With RPBE on rescaled PBEsol geometries, we obtain for a single B-step kink (close-packed step, triangular microfacet) on (111) of Ni (Fm-3m) (unreconstructed, from the vicinal (9 11 5) surface with kinks 6.1 Å apart and terraces 7.1 Å wide) (remark: the same calculation in r2SCAN+rVV10 missed its lab check) a kink energy of 192 meV, an average thermal kink spacing estimated at 25 °C for non-interacting kinks of 210 nm, an average thermal kink spacing estimated at 200 °C for non-interacting kinks of 14 nm and an average thermal kink spacing estimated at 400 °C for non-interacting kinks of 3.6 nm. With GGA-PBEsol, we obtain for a kink in the A-type step on the (111) surface of Rh (Fm-3m) (unreconstructed, from the vicinal (659) surface with kinks 9.3 Å apart and terraces 8.8 Å wide) (remark: the same calculation in r2SCAN+rVV10 missed its lab check; not converged with the slab's thickness or the k-mesh) a kink energy of 225 meV, an average thermal kink spacing estimated at 25 °C for non-interacting kinks of 860 nm, an average thermal kink spacing estimated at 200 °C for non-interacting kinks of 34 nm and an average thermal kink spacing estimated at 400 °C for non-interacting kinks of 6.7 nm.